Calculated properties

[r2SCAN meta-GGA] RaBe₃O₄ (P-62c): electron density-of-states effective mass = 0.43 m₀, NC (300 K) = 7.1e+18 cm⁻³, energy separation to the next conduction band = 0.38 eV, mh* = 1.4 m₀, hole DOS effective mass = 2.3 m₀, Nv at room temperature = 8.9e+19 cm⁻³